Relaxed structures from a DFT study of a Si vacancy near the interface of Al2O3 on Si(001)

They can include metastable forms and reference structures, such as a clean host or a free molecule. Learned potentials proposed many of the starting structures, and made any amorphous part.

A periodic cell (Al54H4O93Si103, charge -4), relaxed in HSE06:
254
Lattice="10.8885 0 0 0 10.8885 0 0.0498 0.3116 31.9149" pbc="T T T"
O 4.116 7.164 0.09
Si 0.245 5.391 0.533
Si 8.38 2.571 0.593
Si 2.643 3.302 0.642
Si 5.201 6.025 0.573
Si 6.125 10.567 0.619
Si 10.753 0.461 0.732
Si 3.133 8.323 0.723
Si 7.885 8.993 0.92
Si 1.447 7.024 1.801
Si 1.463 1.674 1.917
Si 9.648 4.141 1.872
Si 6.899 7.088 1.889
Si 4.141 4.452 1.981
Si 4.393 9.752 2.025
Si 7.071 1.365 2.099
Si 9.576 10.005 2.242
Si 5.558 2.897 3.101
Si 8.271 5.613 3.14
Si 2.876 0.233 3.193
Si 0.094 8.374 3.176
Si 2.706 5.69 3.329
Si 10.762 2.683 3.39
Si 5.675 8.412 3.44
Si 8.98 0.853 4.036
Si 6.891 4.24 4.518
Si 9.603 6.994 4.548
Si 1.473 9.717 4.541
Si 4.208 1.588 4.566
Si 1.331 4.194 4.562
Si 4.176 7.024 4.633
Si 7.14 9.903 4.593
Si 10.799 0.166 5.699
Si 8.239 2.711 5.717
Si 5.552 0.164 5.918
Si 2.757 2.884 5.908
Si 0.033 5.59 5.926
Si 5.519 5.584 5.904
Si 2.797 8.361 5.95
Si 8.239 8.334 5.954
Si 1.327 1.463 7.166
Si 9.521 4.152 7.183
Si 6.879 1.555 7.273
Si 4.142 4.235 7.262
Si 6.876 6.94 7.283
Si 1.416 6.969 7.279
Si 4.156 9.716 7.293
Si 9.655 9.684 7.255
Si 2.723 0.162 8.6
Si 8.258 0.152 8.604
Si 0.029 2.851 8.582
Si 5.496 2.887 8.636
Si 8.235 5.55 8.608
Si 2.795 5.601 8.627
Si 0.07 8.335 8.649
Si 5.512 8.32 8.639
Si 4.109 1.516 9.958
Si 9.586 1.507 10.022
Si 1.403 4.22 9.95
Si 6.864 4.235 10.006
Si 4.156 6.951 10.017
Si 9.578 6.967 9.97
Si 1.414 9.683 10.032
Si 6.899 9.68 9.985
Si 5.526 0.182 11.296
Si 2.744 2.849 11.326
Si 0.057 5.609 11.302
Si 0.047 0.143 11.419
Si 8.186 2.856 11.38
Si 5.554 5.615 11.388
Si 2.777 8.301 11.368
Si 8.239 8.313 11.376
Si 4.167 4.179 12.641
Si 4.203 9.691 12.626
Si 9.552 4.29 12.653
Si 1.391 6.932 12.727
Si 1.411 1.525 12.774
Si 6.83 1.49 12.783
Si 6.924 6.969 12.806
Si 9.538 9.68 12.802
Si 10.854 2.948 14.003
Si 2.831 5.524 13.952
Si 2.876 11.005 14.008
Si 5.461 2.864 14.122
Si 10.901 8.276 14.11
Si 5.548 8.423 14.052
Si 8.157 0.169 14.223
Si 8.294 5.577 14.172
Si 4.176 6.963 15.219
Si 1.449 4.194 15.315
Si 1.478 9.662 15.313
Si 4.107 1.484 15.526
Si 9.507 1.679 15.486
Si 6.86 4.191 15.492
Si 9.613 6.952 15.64
Si 6.781 9.697 15.67
Si 0.487 0.605 16.331
Si 2.144 2.283 16.5
Si 5.728 5.906 16.597
Si 2.694 8.12 16.568
Si 0.533 5.813 16.706
Si 5.609 0.44 17.041
Si 7.968 2.722 17.01
Si 7.983 8.111 16.981
O 1.59 7.013 17.133
O 6.859 6.926 17.274
O 6.976 1.382 17.508
H 4.961 5.35 17.732
H 0.179 0.304 17.771
O 3.574 8.691 17.793
O 2.131 2.367 18.184
O 0.442 5.061 18.178
O 8.509 8.749 18.375
O 8.286 3.319 18.466
O 5.204 0.385 18.706
Al 1.58 0.846 19.216
Al 1.024 3.614 19.202
O 1.453 10.024 19.318
Al 7.007 0.881 19.377
Al 3.691 8.25 19.446
O 8.764 0.582 19.607
O 2.449 4.641 19.646
O 0.326 2.036 19.687
Al 1.116 6.027 19.732
O 5.383 7.571 19.671
O 5.347 4.683 19.858
O 7.885 5.568 19.887
Al 8.622 9.604 19.917
O 2.21 7.456 20.005
Al 7.651 3.731 20.134
Al 6.223 6.11 20.091
O 10.656 7.187 20.107
O 6.571 2.28 20.319
O 6.894 10.145 20.305
Al 4.423 0.231 20.373
Al 0.822 8.76 20.367
O 2.871 1.065 20.459
O 0.194 4.665 20.538
Al 9.818 1.565 20.626
Al 3.853 4.397 20.619
Al 9.1 6.581 20.723
O 4.254 9.423 20.653
O 10.126 9.588 20.826
Al 5.978 8.733 20.953
O 8.047 8.06 21.093
O 9.056 3.09 21.172
O 4.099 2.996 21.668
O 6.106 6.532 21.842
O 5.218 0.712 21.904
Al 2.738 1.884 22.032
O 10.567 0.888 22.051
Al 5.835 2.48 22.085
O 6.922 4.016 22.088
Al 10.447 4.384 22.144
O 3.388 5.458 22.056
O 1.331 9.156 22.136
O 9.077 5.648 22.257
O 1.479 3.119 22.36
Al 10.594 9.992 22.534
O 6.165 9.11 22.722
Al 4.647 6.416 22.793
O 7.355 1.632 22.914
Al 8.176 8.39 22.896
Al 6.641 10.9 22.897
Al 8.309 3.092 22.986
Al 2.164 4.599 23.032
Al 7.198 5.534 23.139
O 0.71 5.566 23.07
O 9.964 8.252 23.206
O 8.313 10.165 23.246
O 2.088 0.861 23.294
O 3.956 7.917 23.26
Al 2.396 8.709 23.421
Al 0.38 1.742 23.536
O 10.051 3.123 23.452
O 5.328 2.733 24.016
O 5.467 5.529 24.038
Al 10.878 6.938 23.975
O 7.608 7.126 23.994
O 7.959 4.323 24.346
Al 4.941 9.158 24.275
O 10.68 10.789 24.253
O 2.984 4.048 24.462
O 5.729 10.797 24.492
O 1.445 7.795 24.602
O 3.184 9.745 24.659
Al 4.73 4.18 24.792
Al 9.064 10.466 24.847
Al 2.137 0.394 25.066
Al 5.088 1.398 25.102
O 1.021 1.992 25.308
O 10.238 6.105 25.381
O 3.44 1.491 25.582
Al 8.848 5.055 25.646
Al 7.328 7.669 25.691
O 5.621 8.26 25.669
O 8.484 9.037 25.705
Al 2.299 3.09 25.911
O 8.477 0.602 26.175
Al 1.932 8.357 26.258
O 1.427 10.157 26.448
O 1.801 4.873 26.521
O 7.69 6.087 26.482
O 5.832 1.989 26.613
O 4.486 4.379 26.559
O 9.858 4.242 26.895
O 3.388 7.369 26.881
Al 0.285 5.665 26.972
Al 7.327 1.365 27.229
Al 3.269 5.597 27.215
O 0.701 7.467 27.185
Al 8.183 9.745 27.376
Al 5.114 8.09 27.476
O 2.852 2.759 27.629
Al 4.696 2.848 27.747
O 7.192 8.274 27.652
Al 0.42 10.836 27.788
O 9.903 9.718 27.93
Al 9.679 2.975 28.066
O 7.958 2.651 28.203
Al 7.554 6.588 28.212
O 5.62 6.543 28.34
O 7.045 10.876 28.255
O 10.573 1.488 28.375
O 4.706 9.429 28.449
Al 10.592 8.133 28.493
O 9.334 6.955 28.632
O 0.512 5.35 28.807
O 4.444 1.358 28.913
O 1.815 11.001 28.933
Al 2.696 1.625 28.957
O 5.587 3.787 29.001
O 3.25 5.238 29.037
Al 5.459 10.755 29.243
O 7.939 5.202 29.298
Al 4.986 5.395 29.509
Al 7.26 3.62 29.578
O 9.948 3.546 29.716
Al 9.743 5.455 29.662
Al 1.74 4.537 29.772
O 0.643 8.654 29.776
O 1.617 2.723 29.914
Al 10.83 2.041 30.233
Al 1.453 9.986 30.384
O 5.849 10.931 30.925
O 0.41 0.415 31.046
O 5.594 5.599 31.082
O 7.574 3.122 31.163
O 10.284 6.088 31.176
H 3.505 3.07 31.427
H 8.522 9.005 31.485
O 2.695 9.628 31.46
O 1.61 4.721 31.638
O 9.81 1.974 31.874

A periodic cell (Al108H8O186Si207, charge +2), relaxed in HSE06:
509
Lattice="10.8885 10.8885 0 -10.8885 10.8885 0 0.0498 0.3116 31.9149" pbc="T T T"
O 1.39 4.22 0.097
O -6.933 7.057 0.143
O 3.972 7.102 0.14
O -1.296 12.546 0.094
O 1.285 14.99 0.208
Si -2.549 2.583 0.545
Si 0.187 5.281 0.544
Si 5.059 5.94 0.533
Si -4.961 10.364 0.513
Si 5.959 10.446 0.503
Si 5.015 16.76 0.533
Si -2.624 13.467 0.594
Si 0.127 16.1 0.633
Si -0.228 0.463 0.674
Si 2.512 3.173 0.721
Si -7.937 8.206 0.731
Si 2.979 8.257 0.739
Si -3.217 8.714 0.688
Si 7.69 8.793 0.653
Si -0.285 11.391 0.743
Si 2.321 13.957 0.976
Si 1.343 6.941 1.82
Si 6.73 7.025 1.84
Si 6.837 12.234 1.841
Si 1.297 17.808 1.84
Si -1.367 4.158 1.89
Si -4.158 6.918 1.858
Si -1.396 9.643 1.878
Si 9.457 9.718 1.883
Si -4.157 12.242 1.867
Si 1.382 1.549 1.985
Si 4.062 4.349 1.976
Si -6.668 9.641 2.019
Si 4.24 9.707 1.999
Si -1.468 15.014 2.014
Si 4.019 15.171 1.993
Si 1.1 12.446 2.331
Si -2.735 5.562 3.182
Si -0.006 8.266 3.205
Si -2.898 10.845 3.195
Si -5.446 13.75 3.192
Si 5.472 13.711 3.164
Si -2.775 16.552 3.181
Si -0.016 19.215 3.186
Si -0.033 2.858 3.342
Si 2.674 5.654 3.324
Si -8.098 11.043 3.254
Si 2.769 11.054 3.284
Si 2.63 16.505 3.322
Si -5.401 8.247 3.36
Si 5.486 8.312 3.384
Si 8.175 11.04 3.354
Si -0.426 13.722 3.729
Si 1.423 9.602 4.546
Si -4.033 15.104 4.53
Si -4.078 4.197 4.561
Si -1.369 6.915 4.576
Si -9.512 9.674 4.565
Si -6.78 12.425 4.615
Si 4.119 12.421 4.624
Si -1.375 17.872 4.581
Si -1.357 1.504 4.698
Si 1.356 4.238 4.652
Si -6.848 6.939 4.697
Si 4.098 6.943 4.666
Si 6.851 9.659 4.712
Si 1.272 15.122 4.708
Si -4.061 9.607 4.77
Si -2.457 13.764 5.718
Si 0.042 0.132 5.977
Si -2.728 2.887 5.997
Si 2.739 2.872 5.986
Si 5.493 5.547 5.968
Si -5.428 5.557 5.956
Si -0.004 5.591 5.99
Si -2.666 8.237 6.023
Si 2.754 8.291 6.037
Si 8.215 8.307 6.029
Si -8.158 8.364 5.993
Si -5.414 11.075 5.995
Si 5.467 11.055 6.006
Si 2.746 13.78 5.971
Si 0.011 16.575 6.012
Si 0.249 10.816 6.149
Si -3.894 12.42 7.2
Si 1.39 1.496 7.344
Si 4.131 4.214 7.32
Si 6.836 6.923 7.336
Si -1.312 15.13 7.296
Si 4.104 15.126 7.34
Si -1.354 4.233 7.354
Si -4.075 6.906 7.354
Si 1.384 6.93 7.355
Si -1.341 9.641 7.36
Si -6.779 9.701 7.354
Si 4.109 9.679 7.356
Si 9.585 9.679 7.354
Si 1.414 12.426 7.36
Si 6.825 12.41 7.371
Si 1.399 17.898 7.374
Si -5.326 13.765 8.61
Si 0.017 2.857 8.698
Si -2.698 5.583 8.724
Si 2.782 5.57 8.695
Si -5.417 8.313 8.692
Si 0.073 8.308 8.727
Si 5.48 8.299 8.7
Si -8.139 11.039 8.715
Si 2.753 11.004 8.732
Si 8.22 11.041 8.703
Si -2.656 11.057 8.688
Si 0.013 13.767 8.701
Si 5.458 13.78 8.706
Si -2.689 16.461 8.69
Si 2.765 16.497 8.695
Si 0.043 19.239 8.73
Si 1.4 4.219 10.031
Si -4.026 9.676 10.029
Si 6.863 9.663 10.042
Si -6.715 12.404 9.98
Si 4.108 12.409 10.044
Si -4.036 15.109 10.048
Si 1.4 15.128 10.037
Si -1.323 17.858 10.035
Si -1.329 1.506 10.097
Si -4.058 4.229 10.077
Si -6.76 6.949 10.076
Si 4.129 6.935 10.068
Si -1.342 6.98 10.053
Si -9.494 9.69 10.105
Si 1.383 9.676 10.11
Si -1.318 12.398 10.094
Si -2.721 2.861 11.443
Si -5.361 5.618 11.448
Si 0.049 5.615 11.363
Si -8.132 8.301 11.427
Si -2.68 8.332 11.438
Si 2.762 8.287 11.428
Si 8.211 8.309 11.432
Si -5.364 11.071 11.357
Si 5.514 11.06 11.363
Si -8.109 13.732 11.355
Si -2.716 13.75 11.44
Si 2.734 13.741 11.395
Si -5.352 16.492 11.431
Si 0.038 16.505 11.371
Si 0.027 0.147 11.481
Si 0.024 11.032 11.487
Si -1.352 4.296 12.696
Si -6.703 9.692 12.665
Si 4.18 9.685 12.672
Si -6.724 15.065 12.685
Si 4.155 15.071 12.695
Si -1.351 15.18 12.703
Si 1.376 6.932 12.782
Si 9.522 9.678 12.842
Si -9.464 12.411 12.791
Si -4.061 12.375 12.832
Si 1.401 12.41 12.819
Si 6.821 12.375 12.831
Si -3.985 17.846 12.845
Si 1.378 17.824 12.782
Si -3.988 6.971 12.85
Si -1.371 9.685 12.855
Si -0.036 2.947 14.037
Si 2.824 5.515 14.002
Si 2.817 16.409 14.011
Si -5.362 8.428 14.1
Si 5.528 8.417 14.097
Si -8.025 10.995 14.056
Si 2.859 10.991 14.062
Si -0.054 13.833 14.059
Si -2.608 5.576 14.22
Si -0.012 8.276 14.166
Si -5.439 13.756 14.166
Si 5.445 13.757 14.166
Si -2.612 16.458 14.225
Si -0.013 19.165 14.163
Si -2.743 11.041 14.274
Si 8.147 11.034 14.261
Si -6.735 6.97 15.254
Si 4.154 6.964 15.254
Si 1.441 4.189 15.354
Si -9.444 9.671 15.35
Si 1.443 9.668 15.359
Si 1.438 15.077 15.361
Si -1.388 1.658 15.494
Si -1.395 12.545 15.516
Si -4.051 15.084 15.527
Si 6.838 15.088 15.519
Si -6.788 12.367 15.552
Si 4.098 12.368 15.553
Si -1.289 6.942 15.68
Si -4.122 9.69 15.711
Si 6.77 9.687 15.703
Si -1.29 17.83 15.678
Si 0.461 0.601 16.389
Si 0.46 11.487 16.398
Si -5.19 5.905 16.636
Si 5.697 5.903 16.641
Si 2.677 8.13 16.612
Si -8.737 13.171 16.558
Si 2.151 13.171 16.562
Si 2.674 19.023 16.611
Si 0.519 5.801 16.757
Si 0.517 16.692 16.76
Si -2.913 8.107 17.022
Si -2.933 13.616 17.044
Si 7.959 13.618 17.031
Si -2.913 18.995 17.019
O 1.57 7.016 17.134
Si -5.29 11.328 17.09
Si 5.603 11.327 17.083
O 1.567 17.908 17.132
O -4.035 6.915 17.267
O -4.037 17.805 17.265
O -3.919 12.273 17.5
O 6.975 12.273 17.489
H 0.137 0.305 17.812
H 4.921 5.347 17.765
O -7.301 8.714 17.792
O 3.594 8.704 17.793
H 0.143 11.19 17.822
H 4.921 16.233 17.757
O 2.175 2.355 18.216
O 0.44 5.042 18.203
O 2.176 13.243 18.22
O 0.436 15.934 18.207
O -2.368 8.759 18.385
O 8.518 8.761 18.382
O -2.599 3.35 18.456
O -2.601 14.237 18.468
O -5.689 11.269 18.719
O 5.207 11.268 18.713
Al 1.063 3.626 19.25
O -9.406 10.036 19.281
O 1.487 10.033 19.281
Al -9.275 11.742 19.287
Al 1.613 11.741 19.288
Al 1.061 14.515 19.252
Al -3.859 11.777 19.409
Al 7.033 11.778 19.401
Al -7.156 8.264 19.451
Al 3.735 8.261 19.453
O 2.5 4.666 19.603
O -5.457 7.61 19.605
O 5.434 7.605 19.615
O -2.103 11.495 19.602
O 8.789 11.496 19.596
O 2.497 15.555 19.602
O 0.348 2.05 19.685
O 0.347 12.938 19.685
Al 1.163 6.045 19.757
O -5.481 15.59 19.827
O 5.403 15.593 19.82
Al 1.161 16.932 19.761
O -2.971 5.611 19.854
Al -2.24 9.633 19.93
Al 8.649 9.633 19.927
O -2.969 16.496 19.863
Al -4.633 6.15 20.045
O 2.247 7.474 19.994
O 2.245 18.363 19.991
Al -3.245 3.775 20.137
O -0.197 7.201 20.091
Al -3.248 14.661 20.146
Al -4.629 17.035 20.058
O -0.198 18.088 20.098
O -3.98 10.164 20.304
O 6.913 10.167 20.304
O -4.303 13.185 20.311
O 6.587 13.188 20.301
Al 0.856 8.779 20.354
Al -6.441 11.099 20.407
Al 4.452 11.101 20.402
Al 0.855 19.668 20.353
O -7.983 11.945 20.494
O 2.907 11.942 20.493
Al -1.054 1.596 20.627
Al 3.903 4.426 20.586
O 0.28 4.674 20.575
Al -1.054 12.483 20.631
Al 3.902 15.312 20.582
O 0.28 15.558 20.579
Al -1.769 6.631 20.696
O -6.6 9.405 20.683
O 4.293 9.407 20.68
Al -1.768 17.517 20.706
O -0.719 9.621 20.808
O -0.721 20.509 20.808
Al -4.863 8.717 20.963
Al 6.03 8.72 20.961
O -2.81 8.107 21.078
O -2.812 18.994 21.079
O -1.817 3.128 21.151
O -1.817 14.014 21.159
O -6.747 13.92 21.634
O 4.14 13.917 21.627
O -4.773 6.611 21.788
O 6.12 6.602 21.801
O -5.655 11.62 21.915
O 5.239 11.62 21.91
O -0.279 0.923 22.044
O 3.413 5.491 22.018
O -0.273 11.809 22.043
O 6.937 14.943 22.047
O 3.412 16.376 22.016
Al -0.45 4.444 22.142
O 1.378 9.191 22.115
Al -8.064 12.788 22.054
Al 2.825 12.782 22.053
Al -5.03 13.386 22.062
Al 5.861 13.388 22.052
O -3.951 14.938 22.058
Al -0.453 15.324 22.146
O 1.375 20.082 22.112
O -1.802 5.692 22.223
O -1.802 16.577 22.233
O 1.544 3.111 22.387
O 1.547 13.992 22.395
Al -0.24 10.026 22.519
Al -0.243 20.914 22.517
O -4.673 9.137 22.73
O 6.225 9.134 22.728
Al 4.664 6.461 22.76
Al 4.661 17.353 22.751
Al -2.679 8.443 22.881
Al 8.205 8.438 22.885
Al -4.222 10.928 22.908
Al 6.676 10.928 22.901
O -3.525 12.556 22.912
O 7.369 12.558 22.902
Al -2.557 3.12 22.959
Al 2.177 4.643 22.986
Al -2.558 14.002 22.968
Al 2.177 15.528 22.985
Al -3.658 5.574 23.09
O 0.722 5.604 23.058
Al -3.659 16.458 23.102
O 0.721 16.485 23.058
O -0.891 8.302 23.184
O -0.894 19.182 23.183
O -6.905 7.96 23.258
O 3.992 7.962 23.259
O -2.54 10.214 23.251
O 8.355 10.21 23.258
O -8.716 11.769 23.315
O 2.176 11.756 23.313
O -0.811 3.169 23.426
Al -8.466 8.752 23.409
Al 2.432 8.756 23.41
O -0.811 14.05 23.434
Al 0.439 1.811 23.491
Al 0.439 12.69 23.498
Al 0.023 6.994 23.949
Al 0.014 17.87 23.948
O -3.229 7.149 23.951
O -5.6 13.619 23.973
O 5.293 13.626 23.957
O -5.395 16.453 23.996
O 5.496 16.459 23.983
O -3.227 18.033 23.962
O -0.136 10.811 24.248
O -0.125 21.69 24.244
O -2.917 4.355 24.3
Al -5.911 9.174 24.27
Al 4.99 9.172 24.273
O -2.92 15.235 24.311
O 2.983 4.156 24.46
O -5.163 10.823 24.492
O 5.737 10.821 24.484
O 2.986 15.054 24.464
O 1.473 7.835 24.584
O 1.465 18.714 24.579
O -7.697 9.744 24.718
O 3.204 9.742 24.725
Al -6.133 15.091 24.712
Al 4.762 15.097 24.7
Al -1.754 10.477 24.832
Al 9.15 10.462 24.837
Al -8.754 11.316 25.066
Al 2.155 11.316 25.067
Al -5.812 12.306 25.085
Al 5.094 12.31 25.068
O 1.043 2.048 25.282
O 1.056 12.931 25.283
O -0.612 6.162 25.369
O -0.61 17.025 25.368
Al -2.004 5.075 25.584
Al -3.488 7.683 25.634
Al 7.41 7.677 25.649
O -5.176 8.294 25.644
O 5.723 8.294 25.648
Al -2.006 15.948 25.596
O -2.332 9.041 25.693
O 8.577 9.029 25.707
O -7.446 12.444 25.669
O 3.462 12.447 25.651
Al 2.335 3.123 25.841
Al 2.35 14.004 25.834
Al 2.02 8.444 26.2
O -2.352 11.477 26.193
O 8.56 11.465 26.195
Al 2.001 19.326 26.195
O -3.15 6.111 26.439
O -9.445 10.219 26.443
O 1.47 10.23 26.455
O 5.89 12.893 26.55
O -6.373 15.232 26.49
O 4.533 15.243 26.476
O -3.142 16.992 26.453
O 1.852 4.873 26.649
O -5.021 12.89 26.574
O 1.855 15.754 26.673
O 3.474 18.327 26.748
O -1.016 4.239 26.815
O 3.484 7.432 26.755
O -1.023 15.117 26.837
Al 0.277 5.767 26.936
Al 0.271 16.641 26.942
Al 3.439 16.598 27.049
Al 3.422 5.702 27.059
O 0.818 7.539 27.212
Al 7.364 12.245 27.177
Al -3.54 12.252 27.19
O 0.799 18.41 27.198
Al -2.659 9.765 27.343
Al -5.686 8.12 27.416
Al 5.209 8.113 27.421
Al 8.242 9.753 27.358
O -3.636 8.3 27.673
O 7.259 8.289 27.678
Al -10.474 10.867 27.739
Al 0.425 10.874 27.737
O -8.109 13.747 27.706
O 2.806 13.747 27.679
Al -6.151 13.754 27.688
Al 4.766 13.759 27.666
O -0.945 9.749 27.928
Al -1.216 2.988 27.985
Al -1.229 13.877 28.02
O -0.94 20.617 27.967
Al -3.262 6.602 28.16
O -3.834 10.885 28.233
O 7.068 10.883 28.229
O -2.93 13.52 28.204
O 7.968 13.533 28.165
Al -3.261 17.478 28.178
O -0.261 1.534 28.32
O -5.218 6.55 28.261
O 5.673 6.542 28.269
O -0.239 12.436 28.321
O -6.199 9.416 28.398
O 4.7 9.419 28.391
O -1.449 6.913 28.544
Al -0.251 8.167 28.49
Al -0.245 19.028 28.499
O -1.458 17.793 28.593
Al 1.906 4.21 28.744
O 0.501 5.248 28.699
Al 1.924 15.115 28.7
O 0.494 16.13 28.717
O 3.33 5.277 28.832
O -6.446 12.239 28.809
O 4.47 12.244 28.778
O 3.346 16.172 28.818
O -9.095 10.951 28.949
Al -8.176 12.436 28.948
Al 2.75 12.451 28.931
O 1.784 10.995 28.977
O -5.285 14.667 28.971
O 5.627 14.669 28.95
Al -5.43 10.746 29.125
Al 5.471 10.747 29.123
O -2.923 5.237 29.288
O -2.915 16.094 29.29
Al 5.002 5.404 29.414
Al 5.017 16.286 29.401
Al -3.609 14.521 29.546
Al 7.31 14.529 29.52
Al -1.078 5.423 29.619
O -1.001 3.515 29.679
O -0.979 14.376 29.722
Al -1.08 16.294 29.656
O 1.65 2.732 29.84
O 1.718 13.657 29.825
O 0.473 8.698 29.918
O 0.546 19.48 29.913
Al -0.017 2.098 30.146
Al 0.073 13.003 30.114
Al -9.509 9.957 30.385
Al 1.362 10.017 30.418
O -5.186 10.877 30.862
O 5.682 10.915 30.851
O -10.498 11.357 31.037
O 5.474 16.437 31.041
O -5.398 16.478 31.041
O 0.434 11.463 31.127
O -0.626 6.012 31.187
H -2.697 8.711 31.222
H 8.154 8.72 31.189
O -3.415 14.087 31.193
O 7.516 14.068 31.156
O -0.693 16.805 31.272
O 2.552 9.627 31.547
O -8.333 9.603 31.552
H -7.532 13.733 31.556
O -1.131 2.001 31.898
H 2.972 13.323 31.911
